Computed values

Within PBE, tetragonal InGaTe₂ (I4/mcm, tetragonal) (optimized at 4 GPa from an initial P4/ncc cell) is found to have a H − H(I222) of -44.60 meV/atom.